Computed values

orthorhombic Cs2PbBrCl2I (space group Imm2) by hybrid DFT (HSE06) (remark: doubtful: it includes the strain energy of another functional's geometry) => energy of mixing ΔE_mix (reference states: Cs2PbBr3I and Cs2PbCl3I, both in space group I4mm) 6.955 meV/atom